First-principles data

In₂WO₆ (space group P2₁2₁2₁), (012) slab; DFT (r2SCAN); surface energy 1.19 J/m²
Mg3ZnTe4 (space group P-43m); DFT (r2SCAN); compression modulus 40 GPa